Simulation summary

[r2SCAN+rVV10] a free-standing (111) film of 5 cation layers cut from monoclinic (P21/c) HfO2, with 1 × (O added as a peroxide) on each face per 49 Å² cell (remark: not checked against measurements): mean bond length in cation plane 1 from each surface, averaged over both sides = 2.117 angstrom, mean bond length in cation plane 2 from each surface, averaged over both sides = 2.121 angstrom, mean bond length in cation plane 3 from each surface, averaged over both sides = 2.122 angstrom
[r2SCAN+rVV10] slab model of the orthorhombic Pca21 Hf0.5Zr0.5O2 (111) surface (free-standing, 8 cation layers), polar axis c, Hf and Zr in alternate planes, in-plane lattice relaxed, with areas as cut, bare (remark: not checked against measurements): mean nearest-neighbor cation–anion distance in cation layer 1 from the polarization's positive face = 2.111 angstrom, mean nearest-neighbor cation–anion distance in cation layer 2 from the polarization's positive face = 2.127 angstrom, mean nearest-neighbor cation–anion distance in cation layer 3 from the polarization's positive face = 2.128 angstrom, mean nearest-neighbor cation–anion distance in cation layer 4 from the polarization's positive face = 2.127 angstrom, mean nearest-neighbor cation–anion distance in cation layer 5 from the polarization's positive face = 2.128 angstrom, mean nearest-neighbor cation–anion distance in cation layer 6 from the polarization's positive face = 2.127 angstrom
[r2SCAN+rVV10] free-standing (111) slab of nonpolar orthorhombic (Pbcn) ZrO2 with 5 cation layers, hkl in the 5.0 × 5.6 × 5.2 Å cell setting, 2 H2O/48 Å² adsorbed on each face (remark: not checked against measurements; the Pbcn crystal isn't quite a minimum; it may have no barrier to the lower form; only metastable): mean bond length in cation plane 1 from each surface, averaged over both sides = 2.089 angstrom, mean bond length in cation plane 2 from each surface, averaged over both sides = 2.096 angstrom, mean bond length in cation plane 3 from each surface, averaged over both sides = 2.095 angstrom